Calculated properties

Calculations on the reaction Al(CH3)* → Al* + CH3* on Al/Cu-terminated η2-CuAl(001) (axes b < c < a) with optB88-vdW//rev-vdW-DF2 (remark: this method puts whole depositions too far uphill) yield an energy of reaction with all species adsorbed separately of -0.17 eV.
Calculations on gaseous SiF2Br2 (name: dibromodifluorosilane) with binary-encounter-Bethe (BEB) theory on Hartree-Fock orbitals with an ωB97M-V threshold (remark: this method missed its lab check) yield a maximum total ionisation cross section by electron impact of 10.9 Å².
Calculations on the reaction Si-O + HCl → Si-Cl + H-O of one molecule with one Si-O bond in non-crystalline Hf2Si2O5N2 (at one Si–O–Si linkage of 176°, 1.61 Å breaking bond selected for a low-energy saddle point, target Si bonded to 3 O and 1 N, leaving O to 2 Si) with transition-state theory on r²SCAN+rVV10 (remark: not checked against measurements; a learned potential made the glass; may be several orders of magnitude too high; the search is unsure in glasses with a metal; the attacked bond doesn't fully break; a higher saddle may lie on the way; no tunnelling or back reaction) yield a log10 per-bond rate (s⁻¹, equilibrated with 1 bar of gas, 25 °C) of -10.3.
With r2SCAN, we obtain for the Ga_{Zr}–Al_{Zr} complex in monoclinic O2Zr (P21/c) (most stable geometry for each charge state) (remark: not checked against measurements) a P_min (q = -2, E_F at VBM), lowest principal value of the elastic dipole tensor P_ij (P > 0 for expansion) of -18.7 eV, an elastic dipole tensor, middle principal component, q = -2, E_F at VBM, positive if the defect expands the lattice of -2.7 eV and a P_1 in the -2 charge state for E_F = E_v (elastic dipole principal values ordered P_1 ≥ P_2 ≥ P_3, positive for dilatation of the crystal) of -0.2 eV.
Calculations on interstitial F in amorphous In-Ga-Zn oxide (In:Ga:Zn = 4:1:1) (mean over sites) with DD-PBE0 (remark: a learned potential made the glass; not checked against measurements; a lower hop is often missed; one hop doesn't show how mobile it is) yield a lowest E_m for one F hop, q = -1 of 0.99 eV.
With PBEsol ΔSCF on r²SCAN+rVV10 geometries, we obtain for a C atom (bonded to 3 H and C; one of 2 alike) of intact adsorbed iPrOH on pristine GaAs (110) facet (areal coverage of 0.74 per square nanometer) (remark: its lab check passed, but had no case like this) a C 1s core ionization energy (relative to the vacuum level of the surface with no adsorbate, calibrated using one experimental peak) of 290.18 eV.
Calculations on a Mo atom (in Cl2MoO2; bonded to 2 O and 2 Cl, and to 2 F of the surface) of reacted MoO2Cl2 (turned into Cl2FMoO2 (with F from the slab, on F and Ga)) on GaN(10-10), with one F on each top Ga and one H on each top N (areal coverage of 1.01 per square nanometer) with r²SCAN ΔSCF on r²SCAN+rVV10 geometries (remark: not checked against measurements; other products may be lower; less sure for a transition metal in a compound) yield an initial-state contribution to the Mo 3d5/2 core-level shift relative to Mo bonded to 2 O and 2 Cl in gas-phase MoO2Cl2 of 1.11 eV.
Calculations on Na migration by the vacancy mechanism in NiSi2 (Fm-3m) (on Si's site, paired with a vacancy of Si) with r2SCAN (remark: not checked against measurements; activation energies built on it missed their lab check) yield an E_m (3D) of 1.48 eV and an energy of the highest solute–vacancy exchange transition state above the lowest-energy solute–vacancy pair of 1.48 eV.
With ωB97X-D3(BJ), we obtain for gaseous B(iPr)3 (name: triisopropylborane) a Hirshfeld charge on B of 0.18 e and a Hirshfeld charge on each isopropyl ligand of -0.06 e.
With optB88-vdW//rev-vdW-DF2, we obtain for AlH(CH3)* on Al/Ni-terminated NiAl(110) bearing 1.2 pre-adsorbed 1,4-diisopropyl-1,4-diazabutadiene (iPr-dad) molecules per nm² (1.64 nm² cell, iPr-dad: 1,4-diisopropyl-1,4-diazabutadiene) (remark: the same calculation in rev-vdW-DF2 missed its lab check on clean surfaces; the clean surface's cell may differ in width) a ΔΔE_ads vs. clean surface (positive = weaker binding) of -0.04 eV.
Calculations on an adsorbed atomic O layer on the Rh(111) face (oxygen coverage 14.2 nm⁻²) with RPBE on rescaled rev-vdW-DF2 geometries (remark: the same calculation in rev-vdW-DF2 missed its lab check on pure metals) yield an E_ads per O atom vs. gas-phase H2O − H2, negative when exothermic of 1.27 eV.
Calculations on the etch step (*N)2(*NH)SiCl + HF(g) → (*N)(*NH)SiClF + *NH (HF breaking the Si-N back bond (to *N)) on (0001) surface of β-Si3N4 terminated by Cl (6.0 nm⁻²) and NH (6.0 nm⁻²) (1.50 nm² supercell) with HSE06-D3(BJ)//r²SCAN+rVV10 with a ωB97M-V cluster correction (remark: r2SCAN+rVV10 missed its lab check on barriers; a higher saddle may lie on the way) yield an activation barrier relative to the adsorbed reactants of 1.83 eV, a transition-state energy relative to the separated reactants of 1.67 eV and an activation energy of the reverse reaction of 1.50 eV.